Computed values

When SmZnAsO (P4/nmm, tetragonal) is calculated with r2SCAN meta-GGA, the formation energy is -2.03 eV/atom. When Rb<sub>4</sub>LiSc<sub>2</sub>CuP<sub>4</sub> (Pmm2, orthorhombic) is calculated with r2SCAN+rVV10, the formation energy is -0.59 eV/atom. When La<sub>2</sub>In<sub>3</sub>Pb<sub>5</sub> (Cmmm, orthorhombic) is calculated with r2SCAN meta-GGA, the formation energy is -0.40 eV/atom. We ran r2SCAN meta-GGA on Ba3Sc2Cr2As2O5 (I4/mmm) and found that its formation energy is -2.50 eV/atom.